rev-vdW-DF2 predicts that C$_{2}$H$_{2}$ adsorbate on the clean (0001) surface of ruthenium (molecular adsorption, coverage 0.99 nm⁻²) has a shortest bond from adsorbate C to surface Ru of 2.15 Å.